DFT results

When the (100) surface of LaAu2In2 (I4/mmm) (4.4 Å film) is calculated with PBEsol, the density of states within about 0.2 eV of the Fermi level is 1.210 states/eV per atom. When a (001)-oriented surface of CoGe (cobalt monogermanide) (Pnma, No. 62) (9.1 Å film) is calculated with optB86b-vdW, the density of states within about 0.2 eV of the Fermi level is 0.775 states/eV per atom. We ran r²SCAN on FeCo<sub>5</sub>Ga<sub>4</sub> (P4/mmm, No. 123) (remark: doubtful) and found that its density of states within about 0.2 eV of the Fermi level is 0.344 states/eV per atom, its spin polarisation near the Fermi level is 18.33 %, its shear modulus (Hill average) is 91.32 GPa, its Young's modulus (Hill average) is 235.9 GPa, its elastic constant C11 is 255.5 GPa and its elastic constant C12 is 154.2 GPa. We ran PBEsol on a (11-20)-oriented surface of Sc<sub>2</sub>PBi (P6<sub>3</sub>/mmc, No. 194) (7.6 Å film) and found that its density of states within about 0.2 eV of the Fermi level is 0.691 states/eV per atom. We ran r2SCAN+rVV10 on a sheet of GaSnTe (R-3m, No. 166) (1 layer) and found that its density of states within about 0.2 eV of the Fermi level is 0.045 states/eV per atom. We ran optB86b-vdW on a (11-20)-oriented surface of Ag<sub>6</sub>InAl (R-3, No. 148) (11.5 Å film) and found that its density of states within about 0.2 eV of the Fermi level is 0.279 states/eV per atom. When a (110)-oriented surface of Sc<sub>3</sub>Co<sub>2</sub>Pd (P4/mmm, No. 123) (8.9 Å film) is calculated with LDA, the density of states within about 0.2 eV of the Fermi level is 0.878 states/eV per atom and the largest spin moment on one atom is 0.008 μB. When a sheet of VSn2S6 (R-3) (1 layer) is calculated with HSE06+D3(BJ), the density of states within about 0.2 eV of the Fermi level is 0.249 states/eV per atom. When In<sub>6</sub>GaBi<sub>2</sub> (C2/m, No. 12) is calculated with PBEsol, the density of states within about 0.2 eV of the Fermi level is 0.418 states/eV per atom. We ran r2SCAN+SOC on ThCr2Si2-type SrRh<sub>2</sub>As<sub>2</sub> and found that its density of states within about 0.2 eV of the Fermi level is 0.647 states/eV per atom. When Pd<sub>2</sub>Te<sub>3</sub> (R-3m, No. 166) is calculated with r²SCAN, the density of states within about 0.2 eV of the Fermi level is 0.397 states/eV per atom. We ran r²SCAN on a (101)-oriented surface of Sc<sub>5</sub>Au<sub>4</sub>In (P4/mmm, No. 123) (9.9 Å film) and found that its density of states within about 0.2 eV of the Fermi level is 0.804 states/eV per atom. We ran SCAN+rVV10 on a (010)-oriented surface of Mg<sub>2</sub>Ir<sub>3</sub>Zn<sub>3</sub> (Amm2, No. 38) (17.8 Å film) and found that its density of states within about 0.2 eV of the Fermi level is 0.527 states/eV per atom. When Ca<sub>2</sub>W<sub>2</sub>N<sub>5</sub> (C2/m, No. 12) is calculated with r²SCAN, the density of states within about 0.2 eV of the Fermi level is 0.171 states/eV per atom. When a (11-20) film of PdAgSn2 (about 10 Å thick, with Bi for the outermost Sn) is calculated with HSE06, the density of states within about 0.2 eV of the Fermi level is 0.324 states/eV per atom. When a (100) film of Ni5Ge (about 11 Å thick) is calculated with LDA, the density of states within about 0.2 eV of the Fermi level is 1.565 states/eV per atom, the spin polarisation near the Fermi level is -22.61 % and the largest spin moment on one atom is 0.166 μB. When the (10-10) surface of RuIr (P-3m1) (7.0 Å film) is calculated with r²SCAN, the density of states within about 0.2 eV of the Fermi level is 1.152 states/eV per atom. When SrCo<sub>2</sub>GeP (I4mm, No. 107) is calculated with r2SCAN+rVV10, the density of states within about 0.2 eV of the Fermi level is 0.462 states/eV per atom. We ran optB88-vdW on a (101) film of HfPt2 (about 13 Å thick ({301} on the underlying tetragonal axes), with Pd for the outermost Pt) and found that its density of states within about 0.2 eV of the Fermi level is 0.419 states/eV per atom. We ran HSEsol on a (11-20)-oriented surface of LaIrZn (P-6m2, No. 187) (4.3 Å film) (remark: doubtful) and found that its density of states within about 0.2 eV of the Fermi level is 0.279 states/eV per atom. When a (100) film of Ti<sub>2</sub>C (dititanium carbide) (about 10 Å thick, with Ta for the outermost Ti) is calculated with r²SCAN, the density of states within about 0.2 eV of the Fermi level is 0.665 states/eV per atom. We ran HSE06 on the (010) surface of Nb2Co3Cu (Ama2) (8.2 Å film) and found that its density of states within about 0.2 eV of the Fermi level is 0.419 states/eV per atom, its spin polarisation near the Fermi level is 0.95 % and its largest spin moment on one atom is 2.164 μB. We ran r2SCAN+SOC on AgNbSe3 (Cmcm) and found that its density of states within about 0.2 eV of the Fermi level is 0.070 states/eV per atom. When a (110)-oriented surface of Sc<sub>2</sub>HfIn (P4/mmm, No. 123) (9.2 Å film) is calculated with r²SCAN, the density of states within about 0.2 eV of the Fermi level is 1.010 states/eV per atom.